| formula | space group | system | functional | result |
|---|---|---|---|---|
| RhCo$_{4}$(110) | I4/m, tetragonal | 11.9 Å thick film | PET-OMat-S (machine-learned potential) | surface formation energy 2.5 J m⁻² |
| hafnium monophosphide (HfP) | Fm$\bar{3}$m, cubic | (001)-oriented surface, 15.7 Å thick film | r2SCAN | DOS within ~0.2 eV of E$_{F}$ 0.390 states/eV per atom |